First-principles data

hexagonal Ru [P63/mmc], (0001)[1-100] shear superimposed on a constant hydrostatic tensile stress of 2 GPa, other stress components relaxed, stress and strain relative to the hydrostatic state by r²SCAN => strain enthalpy (at 1.4% shear strain) 1.6 meV/atom, strain enthalpy (at 3.5% shear strain) 10.0 meV/atom, strain enthalpy (at 7% shear strain) 39.0 meV/atom, strain enthalpy (at 10.5% shear strain) 82.9 meV/atom, strain enthalpy (at 12.2% shear strain) 108.0 meV/atom, strain enthalpy (at 14% shear strain) 133.7 meV/atom